Simulation summary

Crystal, Symmetry, Case, Theory, Remark, Result
HfZrO4, #4, "C(Hf) center, alloy with an ordered atomic arrangement", r²SCAN with HSE06 band edges, a charge may not be stable; such peaks were too low in GaN, emission maximum assuming radiative hole capture by a center of charge -3 3.41 eV
Cu2O, #224, Fe(i) center, r²SCAN with HSE06 band edges, a lower state may be missing; such peaks were too low in GaN, emission peak energy for radiative electron capture in charge state +2 1.50 eV
ZnInGaO4, #160, Re(Zn) center, r²SCAN with HSE06 band edges, an unsure finite-size correction; such peaks were too low in GaN, emission peak energy for radiative electron capture in charge state +4 1.21 eV
sphalerite ZnSe, -, P(i) center, r²SCAN with HSE06 band edges + a polaron self-interaction correction, a lower state may be missing; a charge may not be stable; such peaks were too low in GaN, emission peak energy for radiative electron capture in charge state 0 0.40 eV
B-Ta2O5, C2/c, "C on O's site, on the 8f site with 2 Ta neighbours at a mean 1.92 Å", r²SCAN with HSE06 band edges, such peaks were too low in GaN, emission maximum assuming radiative hole capture by a center of charge +2 1.68 eV
wurtzite GaN, -, Mo(i) center, r²SCAN with HSE06 band edges, a lower state may be missing; an unsure finite-size correction; such peaks were too low in GaN, emission peak energy for radiative electron capture in charge state +3 1.08 eV
CuAu-ordered GaAlAs2, #115, "Zr(Al) center, alloy with an ordered atomic arrangement", r²SCAN with HSE06 band edges, such peaks were too low in GaN; this method missed its lab check on levels, emission maximum assuming radiative hole capture by a center of charge 0 1.13 eV
h-BN, -, Ta(i) center, r²SCAN+rVV10 with HSE06 band edges, a lower state may be missing; such peaks were too low in GaN, emission maximum assuming radiative hole capture by a center of charge 0 2.51 eV
cubic Sc2O3, -, B(O) center, r²SCAN with HSE06 band edges, an unsure finite-size correction; such peaks were too low in GaN, emission peak energy for radiative electron capture in charge state +5 1.90 eV
monoclinic As2Se3, #14, Si(i) center, r²SCAN+rVV10 with HSE06 band edges, a lower state may be missing; such peaks were too low in GaN, emission peak energy for radiative electron capture in charge state +2 0.80 eV
wurtzite AlN, -, Zn(i) center, r²SCAN with HSE06 band edges, a lower state may be missing; such peaks were too low in GaN, emission maximum assuming radiative hole capture by a center of charge 0 2.84 eV
β-Si3N4, P63/m, interstitial Pt, r²SCAN with HSE06 band edges, a lower state may be missing; such peaks were too low in GaN, emission peak energy for radiative electron capture in charge state +1 2.48 eV
rutile GeO2, #136, Ta(Ge) center, r²SCAN with HSE06 band edges + a polaron self-interaction correction, such peaks were too low in GaN; this method missed its lab check on levels, emission maximum assuming radiative hole capture by a center of charge 0 2.52 eV
normal spinel MgAl2O4, -, Co(Mg) center, r²SCAN with HSE06 band edges, such peaks were too low in GaN; this method missed its lab check on levels, emission peak energy for radiative electron capture in charge state +1 3.77 eV
ceria (CeO2), Fm-3m, Ge substituting for Ce, r²SCAN with HSE06 band edges, such peaks were too low in GaN, emission peak energy for radiative electron capture in charge state +3 1.98 eV
2H-MoS2, P63/mmc, Be on Mo's site, r²SCAN+rVV10 with HSE06 band edges, such peaks were too low in GaN, emission maximum assuming radiative hole capture by a center of charge -2 0.95 eV
A-La2O3, -, "Si(O) center, 2d site, first shell 4 × La + 3 × O, average neighbour distance 2.60 Å", r²SCAN with HSE06 band edges, an unsure finite-size correction; such peaks were too low in GaN, emission peak energy for radiative electron capture in charge state +5 0.77 eV
ferroelectric orthorhombic ZrO2, -, Ni(Zr) center, r²SCAN with HSE06 band edges, such peaks were too low in GaN; this method missed its lab check on levels, emission peak energy for radiative electron capture in charge state -1 2.60 eV
2H-WS2, P63/mmc, Sb on W's site, r²SCAN+rVV10 with HSE06 band edges, such peaks were too low in GaN; this method missed its lab check on levels, emission peak energy for radiative electron capture in charge state 0 1.19 eV
ZrSiO4, #141, Gd(Si) center, r²SCAN with HSE06 band edges + a polaron self-interaction correction, such peaks were too low in GaN; this method missed its lab check on levels, emission peak energy for radiative electron capture in charge state 0 2.87 eV
In4AsP3, #215, "Mo(i) center, alloy with an ordered atomic arrangement", r²SCAN+rVV10 with HSE06 band edges, a lower state may be missing; a charge may not be stable; such peaks were too low in GaN, emission maximum assuming radiative hole capture by a center of charge +1 0.60 eV
Pb2ZrTiO6, #160, "S(O) center, occupying the 9b position, with site-to-neighbor distances to 1 Ti and 1 Zr averaging 2.05 Å", r²SCAN with HSE06 band edges, an unsure finite-size correction; such peaks were too low in GaN, emission peak energy for radiative electron capture in charge state +6 1.90 eV
C, Fd-3m, interstitial W, r²SCAN with HSE06 band edges, a lower state may be missing; not converged with the cell's size; such peaks were too low in GaN, emission peak energy for radiative electron capture in charge state +1 3.81 eV
alpha-Al2O3, R-3c, interstitial Ti, r²SCAN with HSE06 band edges, a lower state may be missing; the guest may have taken a host atom's site; an unsure finite-size correction; such peaks were too low in GaN, emission peak energy for radiative electron capture in charge state +4 3.69 eV